DFT results

- Sc3ZrCo (C2/m): r²SCAN magnetic moment per atom 0.02 μB/atom
- tetragonal Ti2NbIr (P42/mmc), 193Ir nuclear gamma resonance (NGR) spectrum: r²SCAN δIS (Ir, rel. to Ir metal) 1.87 mm/s
- tetragonal NaGdTe4 (P4/nbm): r2SCAN+rVV10 me* 0.76 mₑ
- Ra2PoO4 (I4/mmm): r²SCAN n(Po 6p) per atom summed over filled states 1.7, occupied Po 6p band center relative to the valence band maximum -5.96 eV, n(O 2p) per atom summed over filled states 5.1, occupied O 2p band center relative to the valence band maximum -3.55 eV
- rhombohedral ordered AuSn0.5Ge0.5 (R-3m): r²SCAN E_form 0.03 eV atom⁻¹
- rhombohedral LiHg2IO6 (R-3): r2SCAN shifted to the HSE06 gap refractive index at 589 nm (E ⊥ c) 2.23, refractive index n in the crystallographic c direction at λ = 589 nm 2.12
- rhombohedral CaBiSc2O6 (R3): r²SCAN largest local spin moment inside an integration sphere 0.19 Bohr magnetons
- monoclinic C4H14Br2N2O (C2/c): r2SCAN+rVV10 shifted to the HSE06 gap 589 nm refractive index for polarization 39° off the c-axis 1.67, refractive index along the b axis at 589 nm 1.70, refractive index for 589 nm light polarised at an angle of 19° to the a-axis 1.72